Simulation summary

[r2SCAN ΔSCF on r2SCAN+rVV10 geometries] adsorbate-free W (110) facet, B atom (bonded to 3 F, and to 3 W of the surface) of intact adsorbed BF3, at a coverage of 0.88/nm² (remark: its lab check passed, but had no case like this): B 1s core-level binding energy (CLBE, Fermi-level reference, aligned to one measured peak) = 192.78 eV
[r2SCAN ΔSCF on r2SCAN+rVV10 geometries] NH/TiN(111) (1 ML, bulk-continuation N sites), B atom (bonded to 3 Cl, and to N of the surface) of intact adsorbed BCl3, at a coverage of 1.08/nm² (remark: its lab check passed, but had no case like this; an idealized termination): B 1s core-level binding energy (CLBE, Fermi-level reference, aligned to one measured peak) = 192.49 eV
[RPBE ΔSCF on r2SCAN+rVV10 geometries] bare Co(0001), B atom (in B2H5; bonded to 4 H and B) of the adsorbed product of the step B2H6 → H* + B2H5* (B2H6 dissociates at its B-H bond), coverage 1.19 per nm² (remark: its lab check passed, but had no case like this; the product may have lower forms): B 1s core-level binding energy (CLBE, Fermi-level reference, aligned to one measured peak) = 188.93 eV
[PBEsol ΔSCF on r2SCAN+rVV10 geometries] Si0.5Ge0.5(100)-p(2×2) (clean, asymmetric-dimer model), B atom (in BF2; bonded to 2 F, and to Ge of the surface) of reacted BF3 (split into BF2 (on Ge) and F (on Si)), at a coverage of 0.82/nm² (remark: its lab check passed, but had no case like this; one random arrangement of the alloy; other products may be lower; less sure, as electrons probably drifted into a level that the hole pulls down): B 1s binding energy (referenced to the vacuum level of the adsorbate-free surface, calibrated to one measured line) = 197.51 eV